Compound & Symmetry & System & Theory & Theoretical band gap [eV] \\
\hline
Au$_4$SnBi & #146 & external pressure of 8 GPa & DFT-PBE & 0.00 \\
In2AlPAs2 & Cm & at 4 GPa & MS2 & 1.24 \\